Q: What does WC give for NbTaCrN3 (#156)?
A: The density of states within about 0.2 eV of the Fermi energy is 0.395 states/eV per atom, the spin polarization near EF is -18.09 % and the highest spin moment of any atom is 2.010 Bohr magnetons.

Task: estimate the DFT (LDA) result for Pt2Co (#139) (biaxial ε∥ = +1%, (001) plane).
Answer: density of states within about 0.2 eV of the Fermi energy 1.031 states/eV per atom, average vF 4.033 10⁵ m/s, spin polarization near EF -38.14 % and highest spin moment of any atom 1.901 Bohr magnetons

Q: What does DFT-r2SCAN give for Hf2CS MAX phase (biaxial ε∥ = -2%, (0001) plane)?
A: The density of states within about 0.2 eV of the Fermi energy is 0.161 states/eV per atom, the energy difference ΔE with respect to the unstrained lattice is 13.92 meV/atom and the average in-plane normal stress (+ tensile, − compressive) is -7.763 GPa.

Task: estimate the BLYP result for CuIrNi2Al4 (Pmm2).
Answer: density of states within about 0.2 eV of the Fermi energy 0.317 states/eV per atom

Q: What does WC give for La3MgN (#47) (biaxial ε∥ = -3%, (010) plane)?
A: The density of states within about 0.2 eV of the Fermi energy is 1.069 states/eV per atom.

Task: estimate the DFT-PBEsol result for Pd6MnMg (#107).
Answer: density of states within about 0.2 eV of the Fermi energy 0.942 states/eV per atom, spin polarization near EF 3.67 % and highest spin moment of any atom 3.826 Bohr magnetons

Task: estimate the DFT-r2SCAN result for Cu3Cr (#221) (remark: not the ground state).
Answer: density of states within about 0.2 eV of the Fermi energy 0.396 states/eV per atom, average vF 5.762 10⁵ m/s, spin polarization near EF -18.39 % and highest spin moment of any atom 3.742 Bohr magnetons

Q: What does TPSS give for PtFeO3 (#65)?
A: The density of states within about 0.2 eV of the Fermi energy is 0.391 states/eV per atom, the spin polarization near EF is -76.61 % and the highest spin moment of any atom is 3.652 Bohr magnetons.

Q: What does DFT-PBEsol give for Y3GaSe2 (Immm) (at 1.5 GPa)?
A: The density of states within about 0.2 eV of the Fermi energy is 0.227 states/eV per atom.

Task: estimate the TPSS result for Co2RhFe (#123).
Answer: density of states within about 0.2 eV of the Fermi energy 1.093 states/eV per atom, average vF 3.254 10⁵ m/s, spin polarization near EF -41.32 % and highest spin moment of any atom 2.772 Bohr magnetons

Task: estimate the DFT (LDA) result for Cu5Zn2Ni (#47).
Answer: density of states within about 0.2 eV of the Fermi energy 0.372 states/eV per atom

Q: What does DFT-r2SCAN give for HfSb (P63/mmc)?
A: The density of states within about 0.2 eV of the Fermi energy is 0.363 states/eV per atom.